Simulation summary

crystal  symmetry  theory  result
LaAtBr  Cmcm  r²SCAN+rVV10  bare plasma frequency ωpl 2.42 eV; root-mean-square Fermi velocity 4.84 ×10⁵ m/s; ρ0λ product 41.2 ×10⁻¹⁶ Ω m²; minimum plasma frequency 0.37 eV; highest plasma frequency ωp in any direction 3.00 eV; ρλ product along the best axis 26.8 ×10⁻¹⁶ Ω m²
Ba2Ca12Ga7  P-6  r2SCAN meta-GGA  N_5d(EF) of Ba in states/(eV·Ba atom) 0.46; N_3d(EF) of Ca in states/(eV·Ca atom) 0.31; N_4s(EF) of Ga in states/(eV·Ga atom) 0.010; N_4p(EF) of Ga in states/(eV·Ga atom) 0.95
intermetallic Pd4Pt3Zn2  C2/m  r2SCAN meta-GGA  ρλ product along the least favorable axis 19.4 ×10⁻¹⁶ Ω m²
CsNaLiP  R3m  r²SCAN+rVV10  in-plane (ab) electron effective mass 0.23 m_0; c-axis electron effective mass 0.21 m_0
intermetallic V4Mo3Ir  P4/mmm  r2SCAN meta-GGA  ρλ product along the least favorable axis 10.8 ×10⁻¹⁶ Ω m²
CsIn2PuI6 (cesium indium plutonium iodide)  P1  r²SCAN+U  formation enthalpy -1.1 eV per atom
CuFeRhO4  P4122  r²SCAN+U  cell volume per atom 11 Å3/atom
AuSnS2 (gold tin sulfide)  R-3m  r²SCAN+rVV10  Fermi-level DOS including spin-orbit effects 0.42 per eV per atom
AgHgBr2Cl  P21/m  r²SCAN+SOC  SOC-induced valence-band spin splitting 0.00 meV; k-linear spin-splitting coefficient of the valence band 0.00 eV Å; spin-orbit-induced spin splitting in the conduction band 0.00 meV; SOC-induced spin-splitting parameter α (conduction band) 0.00 eV Å
Cs2RuO2F4  C2/m  r2SCAN meta-GGA  Vzz(F) 16.0 ×10²¹ V/m²; EFG asymmetry parameter η at the F site 0.12
TiGeSi  Cmcm  r2SCAN meta-GGA  elastic modulus c11 260 GPa; elastic modulus c12 64.6 GPa; elastic modulus c13 91.5 GPa; elastic modulus c22 169 GPa; elastic modulus c23 65.9 GPa; elastic modulus c33 291 GPa
double perovskite Ca2FeOsO6  -  r²SCAN+U  Fe local moment 3.93 μB; Os local moment -1.27 μB
Cs2TlCl5  Pnma  r²SCAN+rVV10  effective electron mass in the b direction 0.54 m_0; electron mass parallel to the a-axis 0.86 m_0; c-axis electron effective mass 4.9 m_0
La2Ir4Ge3P  P-4m2  r2SCAN meta-GGA  mean interband ε″ (800–2500 nm) 34
intermetallic Hf2VRh  P4/mmm  r2SCAN meta-GGA  Fermi-level DOS including spin-orbit effects 0.82 per eV per atom; SOC-corrected cohesive energy 6.01 eV per atom
MgTi3V5O16  P1  r²SCAN+U  mean Bader charge on magnesium atoms 1.76 e; mean Bader charge on titanium atoms 2.35 e; mean Bader charge on vanadium atoms 2.11 e; mean Bader charge on oxygen atoms -1.21 e